MoSi₂ (molybdenum disilicide) [P6₂22], brittle cleavage parallel to the (10-11) crystallographic plane, C40 structure, a cut that shares one atomic plane's atoms between the two sides, with Si outermost on both sides
functional: PBEsol on rescaled r2SCAN geometries
remark: not checked against measurements; may be of another magnetic state; treated as a metal, though r2SCAN gives it a small gap; this cut was chosen for its relaxed work, and a flat one may break fewer bonds
unrelaxed cleavage energy (total for both faces): 5.11 J/m²
maximum traction under rigid separation (estimated at the r2SCAN peak-traction opening): 36.4 GPa

TaN [P-62m], cleavage on the (10-10) plane, ε-phase structure, cut between atomic planes 1.50 Å apart, with Ta and N outermost on one side and Ta on the other
functional: RPBE on rescaled r2SCAN geometries
remark: not checked against measurements; may be of another magnetic state
unrelaxed cleavage energy (total for both faces): 6.12 J/m²
maximum traction under rigid separation (estimated at the r2SCAN peak-traction opening): 50.5 GPa

SrO [Fm-3m], cleavage on the (211) plane, cut between atomic planes 1.05 Å apart, with Sr and O outermost on both sides
functional: r2SCAN meta-GGA
remark: not checked against measurements
unrelaxed cleavage energy (total for both faces): 5.06 J/m²
ideal cleavage strength (rigid separation): 23.1 GPa
opening δ at σ_max: 0.87 angstrom
rigid separation energy per cut bond: 1.29 eV